Computed values

[MACE-MPA-0 (machine-learned potential)] Ca2Pd2Ga [C2/c], (010) surface, 8.5 Å film: surface energy = 0.87 J m⁻²
[PBEsol] Sc3Sn2Zr3 [#69]: v_L (polycrystal) = 4.791 km s⁻¹, polycrystalline shear wave velocity = 2.530 km s⁻¹, Debye temperature Θ_D from the average sound velocity = 302.8 K
[PBEsol] Ni6In2SnSb [P-6m2], (11-20) surface, 8.3 Å film: surface energy = 1.29 J m⁻²
[PBEsol] La5SiTe4 [#87]: min. optical phonon freq. at Γ (imag. as negative) = 53.35 cm⁻¹
[r2SCAN+SOC] AuLa5Pd2 [#140], neutral La vacancy (V_{La}) (14-fold site), 32-atom cell, from the pure elements (remark: doubtful: it includes the strain energy of another functional's geometry): ΔE_f = 0.97 eV
[SCAN] ordered In0.25Ga0.75Se, Si dopant on a Ga site (Si_{Ga}) (site 1 of 3) in a sheet, 16.7% Si (remark: doubtful): vacuum work function = 3.95 eV
[rMS-RPBEl] BeMgO4Zn2 [#121], neutral Be-on-Mg antisite (Be_{Mg}), 40-atom cell, from the pure elements (remark: doubtful: it includes the strain energy of another functional's geometry): ΔE_f = 0.23 eV
[BEEF-vdW] Cu2MnS4Si [#121], neutral Mn vacancy (V_{Mn}), 32-atom cell: calculated widest band gap in the vicinity of the Fermi level = 0.625 eV, calculated energy gap between occupied and unoccupied states = 0.000 eV
[PET-OMat-S (machine-learned potential)] IrRhGa8Al2 [I422]: B_0 = 94 GPa
[PBEsol] YSc2InN4 [Imma]: polycrystalline shear wave velocity = 4.616 km s⁻¹, Debye temperature Θ_D from the average sound velocity = 659.1 K
[HSE06] AgZnGaTe3 [Cm], (010) surface, 4.3 Å film: calculated band gap E_g = 2.57 eV
[r²SCAN] Ti12Sn3Pb [Imm2]: calculated band gap E_g = 0.00 eV
[r²SCAN] Mg2Ga5 [I4/mmm], Cu substituting for Mg, 1 in 12: substitutional energy = 0.95 eV
[PBEsol] ordered Cd0.125Hg0.5Zn0.375S [#156], neutral Hg vacancy (V_{Hg}) (site 3 of 4), 48-atom cell, from the pure elements (remark: doubtful): ΔE_f = 2.26 eV
[optPBE-vdW] CdSe7Zn6 [#160], neutral Se vacancy (V_{Se}) (site 4 of 7), 42-atom cell, from the pure elements (remark: doubtful: it includes the strain energy of another functional's geometry): ΔE_f = 2.93 eV
[PET-OMat-S+D3(BJ) (machine-learned potential)] Pt3S4Se4Sn [#8]: min. optical phonon freq. at Γ (imag. as negative) = 40.03 cm⁻¹
[r²SCAN] AlHf8 (001) surface [#139], 4.3 Å film: surface energy = 1.68 J m⁻²
[TPSSh] SrPb3Te4 [Cmmm]: calculated widest band gap in the vicinity of the Fermi level = 1.481 eV, calculated energy gap between occupied and unoccupied states = 1.481 eV
[PBEsol] AuBaGa2, (11-20)-oriented film, about 9 Å thick (on the ordered crystal's own axes): cell parameter a = 6.478 Å, lattice parameter b = 7.605 Å, mean distance to the closest neighbouring atom = 2.789 Å, vertical distance between the top and bottom atoms = 7.061 Å
[r²SCAN] Al2La3Mg [#164], neutral La vacancy (V_{La}) (next to 4 Al and 4 Mg), 48-atom cell, from the pure elements: ΔE_f = 1.32 eV
[BLYP] Cl3KMn [#127] (remark: not the ground state): largest local magnetic moment (spin contribution) = 4.568 Bohr magnetons [lab value: Cl3KMn (β, Pnma): ordered moment = 3.78 μB (for Mn, spiral magnetic structure)]
[PET-OMat-S (machine-learned potential)] MoNiRu [#11]: min. optical phonon freq. at Γ (imag. as negative) = 136.6 cm⁻¹
[HSE06] AgCu2La8 (110) surface [#12], 9.9 Å film (remark: doubtful: it includes the strain energy of another functional's geometry): surface energy = 0.89 J m⁻²
[vdW-DF2] K2PbSe4Sn2 [#12], Sb dopant on a Sn site (Sb_{Sn}), 1 in 12 (remark: doubtful: it includes the strain energy of another functional's geometry): substitutional energy = 1.00 eV
[r2SCAN+SOC] Ba5GaZn4 [#123]: calculated band gap E_g = 0.00 eV
[r2SCAN+SOC] CHfTeZr [#164], Ta dopant on a Hf site (Ta_{Hf}), 1 in 8: N(E) within ~0.4 eV of E_F = 0.273 states/eV per atom
[HSE06] V2NbTa2C5 [I4/mmm], (110) surface, 4.3 Å film: calculated band gap E_g = 0.00 eV
[HSE06] AuHfN, (010)-oriented film, about 10 Å thick (on the ordered crystal's own axes), with Hg for the outermost Au: calculated band gap E_g = 0.00 eV
[HISS] NbVMo2 [Fm-3m], neutral Nb vacancy, 32-atom cell: N(E) within ~0.4 eV of E_F = 0.571 states/eV per atom
[r²SCAN] AgCu2In8Ni [#21], Li dopant on a Cu site (Li_{Cu}) (next to 8 In and 2 Ni), 1 in 6: substitutional energy = -0.36 eV
[r²SCAN] AuGeHf4N2 [#187], neutral Ge vacancy (V_{Ge}), 32-atom cell: N(E) within ~0.4 eV of E_F = 0.393 states/eV per atom
[PBEsol+SOC] kesterite-type Cu2S4SnZn, Cr dopant on a Zn site (Cr_{Zn}), 1 in 4: M_tot per cell = 3.926 Bohr magnetons, largest local magnetic moment (spin contribution) = 3.416 Bohr magnetons, maximum absolute m_orb over all atomic sites = 0.036 Bohr magnetons